## Ag3Cu (P4/mmm)
optB86b-vdW results
D(E) averaged from about 0.2 eV below to about 0.2 eV above E_F: 0.280 states/eV per atom
average v_F: 10.07 10⁵ m/s

## HfZr3S6 (C2/m)
SG4 results
D(E) averaged from about 0.2 eV below to about 0.2 eV above E_F: 0.463 states/eV per atom

## Ba2CaTaO6 (C2/m), (010) surface, 11.9 Å film
r²SCAN results
D(E) averaged from about 0.2 eV below to about 0.2 eV above E_F: 0.969 states/eV per atom

## (10-10)-oriented Ti3N surface (R-3c), 5.9 Å film
GGA-PBEsol results
D(E) averaged from about 0.2 eV below to about 0.2 eV above E_F: 1.075 states/eV per atom

## (1 0 0)-oriented Ti4MoN4 surface (I4/m), 9.9 Å film
r²SCAN results
D(E) averaged from about 0.2 eV below to about 0.2 eV above E_F: 0.512 states/eV per atom

## Hf3TiBi4 (Pmmn), sheet, 1 layer
HSE06+D3(BJ) results
remark: doubtful
D(E) averaged from about 0.2 eV below to about 0.2 eV above E_F: 0.377 states/eV per atom

## YGaI (P-3m1), isolated sheet, 2 layers
LDA results
D(E) averaged from about 0.2 eV below to about 0.2 eV above E_F: 0.250 states/eV per atom

## Sc2ZnN (Cmcm)
r²SCAN results
D(E) averaged from about 0.2 eV below to about 0.2 eV above E_F: 0.444 states/eV per atom

## (11-20)-oriented Nb4W2Mo3 surface (P-3m1), 6.8 Å film
HISS results
D(E) averaged from about 0.2 eV below to about 0.2 eV above E_F: 0.716 states/eV per atom

## (1 1 0)-oriented Ca5Mg4Y surface (P4/mmm), 10.9 Å film
LDA results
remark: doubtful
D(E) averaged from about 0.2 eV below to about 0.2 eV above E_F: 1.123 states/eV per atom

## Heusler HfPd2Sn (Fm-3m)
optB88-vdW results
D(E) averaged from about 0.2 eV below to about 0.2 eV above E_F: 0.409 states/eV per atom
average v_F: 5.354 10⁵ m/s

## CrAl3 (P6_3/mmc)
TM results
D(E) averaged from about 0.2 eV below to about 0.2 eV above E_F: 0.437 states/eV per atom
spin polarisation in the vicinity of the Fermi level: 7.02 %
maximum spin magnetic moment on a single atom: 2.478 Bohr magnetons

## Ag3Te (P6_3/mmc)
LDA results
D(E) averaged from about 0.2 eV below to about 0.2 eV above E_F: 0.213 states/eV per atom

## Ti2Pt2In, thin film exposing the (100) face, about 7 Å thick (on the ordered crystal's own axes), with Au for the outermost Pt
GGA-PBEsol results
D(E) averaged from about 0.2 eV below to about 0.2 eV above E_F: 1.246 states/eV per atom

## (11-20)-oriented ordered InP0.5As0.5 surface (P-6m2), 7.7 Å film
r²SCAN results
remark: doubtful
D(E) averaged from about 0.2 eV below to about 0.2 eV above E_F: 0.411 states/eV per atom

## (1 1 0)-oriented CuPtSb surface (F-43m), 8.6 Å film
r2SCAN+SOC results
D(E) averaged from about 0.2 eV below to about 0.2 eV above E_F: 0.510 states/eV per atom

## MgLaY (I4mm)
HSE results
D(E) averaged from about 0.2 eV below to about 0.2 eV above E_F: 0.987 states/eV per atom
average v_F: 2.342 10⁵ m/s

## (1 0 0)-oriented BaMnRhP2 surface (I-4m2), 3.9 Å film
HISS results
D(E) averaged from about 0.2 eV below to about 0.2 eV above E_F: 0.151 states/eV per atom
spin polarisation in the vicinity of the Fermi level: 9.52 %
maximum spin magnetic moment on a single atom: 4.026 Bohr magnetons

## Pt2GeSi2 (P2_1/m)
HSE results
D(E) averaged from about 0.2 eV below to about 0.2 eV above E_F: 0.256 states/eV per atom

## (1 1 0)-oriented Sc3Ru2Al surface (P4/mmm), 6.9 Å film
r2SCAN+SOC results
D(E) averaged from about 0.2 eV below to about 0.2 eV above E_F: 0.783 states/eV per atom

## (0001)-oriented Ag3InGa3 surface (P6_3/mmc), 7.1 Å film
SG4 results
remark: doubtful
D(E) averaged from about 0.2 eV below to about 0.2 eV above E_F: 0.418 states/eV per atom

## Mn2CoSn (F-43m)
GGA-PBEsol results
remark: doubtful
D(E) averaged from about 0.2 eV below to about 0.2 eV above E_F: 1.067 states/eV per atom
average v_F: 1.026 10⁵ m/s
spin polarisation in the vicinity of the Fermi level: 85.73 %
maximum spin magnetic moment on a single atom: 2.970 Bohr magnetons

## ordered Ta0.5Nb0.5Au (Cmm2)
optB88-vdW results
D(E) averaged from about 0.2 eV below to about 0.2 eV above E_F: 0.750 states/eV per atom
average v_F: 4.814 10⁵ m/s

## TiVC (R3m)
OFR2 results
D(E) averaged from about 0.2 eV below to about 0.2 eV above E_F: 0.875 states/eV per atom
average v_F: 2.676 10⁵ m/s